DFT results

crystal	symmetry	system	functional	E_vac − EF [eV]
Pt12Ga3Sb	P4/mmm	(001) surface	r²SCAN	4.27